Computed values

Formula & Space group & System & Theory & Remark & Result & measured \\
\hline
monoclinic SnGe2Si3N8 & No. 5 & Ga_Si (site 2 of 2), 1 of 6 replaced & HSEsol & - & calculated maximum bandgap in the neighbourhood of the Fermi energy 2.187 eV; calculated energy separation between the highest filled and lowest empty states 1.129 eV; total magnetic moment per cell 1 μB; largest on-site spin moment 0.502 μB & - \\
monoclinic AgCu6 & No. 12 & - & PET-OMAD-S (machine-learned potential) & - & V/N 12.1 Å³ per atom & - \\
RbNbSe3 & Pm & neutral Nb vacancy, 30-atom cell & DFT (PBEsol) & doubtful & total magnetic moment per cell 0.457 μB; largest on-site spin moment 0.049 μB & - \\
rhombohedral CdNiSe2 & No. 160 & - & DFT (PBEsol) & - & electronic density of states near the Fermi level (within about 0.2 eV) 0.878 states/eV per atom; average electron speed at the Fermi level 3.134 10⁵ m/s; near-E_F spin polarization -25.42 %; largest on-site spin moment 0.569 μB & - \\
monoclinic CoAuSb4 & No. 10 & - & DFT (PBEsol) & - & V/N 22.6 Å³ per atom & - \\
(010)-oriented monoclinic In4GaAs2Sb3 surface & No. 8 & d_slab = 6.7 Å & HSE06 hybrid DFT & - & ionization potential (IP) 5.10 eV & - \\
FeNiB2 & Pmn21 & (010) surface, 10.4 Å film & DFT (PBEsol) & doubtful & electronic density of states near the Fermi level (within about 0.2 eV) 0.783 states/eV per atom & - \\
LaSi2NbO8 & I-4m2 & Ga substituting for Si (site 1 of 2), 1 in 8 & DFT (PBEsol) & - & a 6.868 angstrom; c lattice constant 6.060 angstrom; average distance from the dopant site to its 4 nearest neighbors 1.819 angstrom; per-atom volume change ΔV/V_0 0.999 % & - \\
tetragonal Fe2B & I4/mcm & (101) surface, 4.8 Å film & DFT (PBEsol) & - & WF 4.46 eV & Fe2B (I4/mcm): work function = 3.3 eV \\
tetragonal ordered Hf0.75Zr0.25O2 & No. 121 & H_i×, 24-site supercell & r2SCAN meta-GGA & doubtful & total magnetic moment per cell 0.309 μB; largest on-site spin moment 0.030 μB & - \\
monoclinic ZnSiS3 & No. 9 & - & DFT (PBEsol) & - & E_form -0.68 eV per atom & - \\
(110)-oriented CsCl-type LiPd surface & - & d_slab = 8.3 Å & DFT (PBE) & - & WF 3.87 eV & - \\
(001)-oriented δ-titanium(III) nitride surface & - & d_slab = 8.4 Å & DFT (PBE) & doubtful: it includes the strain energy of another functional's geometry & specific surface energy 1.23 J/m^2 & - \\
(110)-oriented tetragonal FeCu surface & No. 123 & d_slab = 8.7 Å & DFT (PBE) & - & WF 4.21 eV & - \\
AlBP2 & P3m1 & (11-20) surface, 7.0 Å film & DFT (PBEsol) & - & specific surface energy 0.69 J/m^2 & - \\
(110)-oriented orthorhombic ditantalum pentoxide surface & No. 65 & d_slab = 11.1 Å & DFT (PBEsol) & - & mean nearest-neighbour distance 1.905 angstrom; z_max − z_min of the slab's atomic positions 9.561 angstrom; minimum nearest-neighbour distance 1.836 angstrom & - \\
monoclinic In2GaN3 & No. 12 & V_In×, biaxial ε_∥ = +2.25% in (10-10) ({211} in cubic indices), 24 atoms/cell, μ_i from the pure elements & DFT (PBEsol) & doubtful: it includes the strain energy of another functional's geometry & defect formation energy 3.69 eV & - \\
MgCo2 & P63/mmc & (10-10) surface, 12.3 Å film & r2SCAN meta-GGA & - & electronic density of states near the Fermi level (within about 0.2 eV) 0.665 states/eV per atom; near-E_F spin polarization -54.93 %; largest on-site spin moment 1.905 μB & - \\
hexagonal lanthanum sesquioxide & - & - & DFT (PBE) & - & a 3.944 angstrom; c lattice constant 6.192 angstrom & a = 3.95, c = 6.15 Å (La2O3 type) \\
InAl3N4 & P3m1 & neutral In vacancy (site 2 of 2), 48-atom cell & DFT (PBEsol) & - & average displacement of first-nearest-neighbor atoms away from the defect site 0.048 angstrom; maximum displacement of a host atom from its unrelaxed position 0.212 angstrom & - \\
monoclinic Ga2Al2SiO8 & No. 12 & - & DFT (PBE) & - & a 12.14 angstrom; b-axis lattice constant 2.919 angstrom; c lattice constant 9.272 angstrom; mass density 4.370 g/cm3; mean nearest-neighbour distance 1.832 angstrom; conventional unit cell angle β 126.1 degrees & - \\
cubic ordered In0.75Ga0.25P & No. 215 & H_i×, 32-site supercell & r2SCAN meta-GGA & - & maximum displacement of a host atom from its unrelaxed position 0.576 angstrom & - \\
CuAl4 & - & thin film exposing the (001) face, ~12 Å thick ({311} of the parent cubic lattice), outermost Al replaced by Mg & DFT (PBE) & - & mean nearest-neighbour distance 2.654 angstrom; z_max − z_min of the atomic positions 10.87 angstrom; nearest-neighbour distance from a substitution site to the rest of the slab 2.820 angstrom & - \\
cubic Co3Fe & No. 221 & - & DFT-LDA & - & electronic density of states near the Fermi level (within about 0.4 eV) 1.359 states/eV per atom; near-E_F spin polarization -31.93 %; largest on-site spin moment 2.486 μB & - \\